Calculations on S on O's site next to interstitial Na in α-quartz SiO2 [P3221] (charge 0, spin 1/2, about C1 symmetry) with DD-PBE0 on HSE06 geometries yield a total sodium spin population of 0.00 electrons, a total oxygen spin population of 0.33 electrons, a total sulfur spin population of 0.03 electrons and a total silicon spin population of 0.64 electrons.